Simulation summary

| compound | space group | functional | remark | formation energy per atom [eV atom⁻¹] |
|---|---|---|---|---|
| C3F5AuClN | P21/m, monoclinic | rVV10 | - | -0.96 |
| Ba4PBiO | I4mm, tetragonal | MACE-MPA-0 (machine-learned potential) | - | -1.46 |
| TaMo2S3Se3 | Cm, monoclinic | r²SCAN+rVV10 | doubtful: it includes the strain energy of another functional's geometry | -0.97 |
| BeZn3Te3S | R3m, rhombohedral | PET-OMAD-S (machine-learned potential) | - | -0.46 |
| Pd12CuSn3 | P4/mmm | r2SCAN | doubtful: it includes the strain energy of another functional's geometry | -0.36 |
| C7H8N4Se | P21, monoclinic | r²SCAN+D3(BJ) | - | -0.03 |
| In4PBi2Sb | I-4, tetragonal | rSCAN | doubtful: it includes the strain energy of another functional's geometry | -0.17 |
| ScMnCu2 | P4/mmm, tetragonal | MACE-MPA-0 (machine-learned potential) | doubtful: it relaxed to a cell whose proportions differ from the given one's by over 8% | -0.03 |
| KBrF6 (potassium hexafluorobromate) | R-3m, rhombohedral | r2SCAN | - | -1.60 |
| TiMo2AlC2 MAX phase | - | PBEsol | - | -0.54 |
| ordered Zr0.5Ti2.5C2 | P3m1, trigonal | HSE06 | - | -0.83 |
| Sn3Ge4SeTe6 | C2/m, monoclinic | PBEsol | - | -0.17 |